DFT results

Within harmonic transition-state theory on rev-vdW-DF2, the reaction Ru(CH3)Cp(CO)2* → Ru(CH3)Cp(CO)* + CO* on Ru(0001) precovered with 6.3 CH3 per nm² (1.59 nm² cell) (remark: this method missed its lab check on clean surfaces' barriers; the layer rearranges into a higher form than its reference, and a lower one may exist; the search may have missed a lower arrangement of the layer; any barrier to entering the layer is left out; may be too fast, as any rise to the separated fragments isn't counted) is found to have a log10 of the probability of reaction per impinging gas molecule at 300 °C, provided the layer does not block it of -0.2.
An In atom (bonded to 6 O at 2.12 to 2.25 Å) in amorphous In-Zn oxide (In:Zn = 5:1) (defect-free, quenched sample 4) was studied in LAK on r2SCAN geometries (remark: such values missed their lab check, which had only other elements; a learned potential made the glass), where its ¹¹⁵In NMR quadrupolar coupling parameter C_Q equals 149 MHz.